DFT results

Ta$_{3}$Cr [#123] by HSE06 (remark: doubtful: it includes the strain energy of another functional's geometry) => energy of formation 0.23 eV/atom
FeSi$_{2}$ [#123], (0 0 1) facet, film thickness 15.3 Å by PBEsol => density of states within about 0.2 eV of the Fermi level 0.492 states/eV per atom